First-principles data

ZrW in R-3m / r²SCAN / mass density: 11.81 g/cm^3 / formation energy ΔEcp relative to the most competing phases: 91 meV atom⁻¹ / cohesive energy per atom: 6.84 eV atom⁻¹ / DOS(EF): 0.83 per eV per atom
VO2F in C2/m / r2SCANh / theoretical direct band gap: 2.96 eV / mass density: 3.79 g/cm^3 / formation energy ΔEcp relative to the most competing phases: 50 meV atom⁻¹
scandium titanium silicide Sc2TiSi in Pbcm / r²SCAN / mass density: 3.44 g/cm^3 / formation energy ΔEcp relative to the most competing phases: 18 meV atom⁻¹ / cohesive energy per atom: 4.89 eV atom⁻¹ / DOS(EF): 0.60 per eV per atom
AsF in P21 / r2SCAN+rVV10 / enthalpy of formation: -1.52 eV atom⁻¹
nickel zirconium tin oxide NiZrSnO6 in P2_12_12_1 / r2SCAN+U+rVV10 / net spin moment: 0.00 μB/atom
titanium osmium copper telluride Ti8OsCu2Te in P3m1 / HSE06+D3 (remark: the magnetic order is undecided) / maximum local magnetic moment: 1.12 μ_B / saturation magnetization: 0.00 T / E(lowest non-FM order) − E(FM): -13 meV per magnetic atom
titanium silicide Ti2Si5 in P-4m2 / r²SCAN / mass density: 3.74 g/cm^3 / formation energy ΔEcp relative to the most competing phases: 175 meV atom⁻¹ / cohesive energy per atom: 4.97 eV atom⁻¹ / DOS(EF): 0.22 per eV per atom
aluminum molybdenum nitride AlMo4N5 in I-4 / r²SCAN / mass density: 8.13 g/cm^3 / formation energy ΔEcp relative to the most competing phases: 176 meV atom⁻¹ / cohesive energy per atom: 5.59 eV atom⁻¹